{"formula": "O8 Rb3 Ta1", "sg": "I-42m", "xc": "DFT (LDA)", "elastic modulus C44 [GPa]": 11.68, "polycrystalline Poisson's ratio ν (Hill average)": 0.316, "aggregate compressional wave velocity VP [km s⁻¹]": 3.642, "transverse sound velocity vt of the polycrystalline aggregate [km s⁻¹]": 1.890, "Debye temperature (elastic) [K]": 253.7}
{"formula": "Ni1 Si1 Ti1", "sg": "P4/nmm", "xc": "MACE-MPA-0 (machine-learned potential)", "shear modulus (VRH average) [GPa]": 73.48, "Young's modulus E in the Hill approximation [GPa]": 191.3, "elastic modulus C11 [GPa]": 204.8, "elastic modulus C12 [GPa]": 120.2, "elastic modulus C13 [GPa]": 135.4, "elastic modulus C33 [GPa]": 280.1}